BiS2 in C2/m / MACE-MPA-0+D3(BJ) (machine-learned potential) / volume 23.1 Å³ per atom
SnSi3 in P-4m2 / r²SCAN / volume 23.4 Å³ per atom
Mg4YSc3Ir2 in Amm2, -2.25% biaxial strain in the (010) plane / r²SCAN+SOC / volume 21.2 Å³ per atom
CaMg3Se4 in Cm / HSE / volume 28.5 Å³ per atom
LiBiS2 in R-3m, +1.5% biaxial strain in the (0001) plane / r²SCAN / volume 21.8 Å³ per atom
AgTeF6 in Fm-3m, +1.6% biaxial strain in the (111) plane / GGA-PBEsol / volume 19.8 Å³ per atom
Li3Ga in Fm-3m, -1.2% biaxial strain in the (110) plane / DFT-LDA / volume 14.5 Å³ per atom
BaSnS3 in C2/m / HSE / volume 26.2 Å³ per atom
fergusonite LuNbO4 in C2/c / r²SCAN / volume 11.9 Å³ per atom
ordered CsIn0.5Ga0.5Se2 in C2 / GGA-PBEsol / volume 34.9 Å³ per atom
Y4AgAl3 in I4/mmm / HISS / volume 23.7 Å³ per atom
CaLaCu in Cmcm / GGA-PBEsol / volume 29.2 Å³ per atom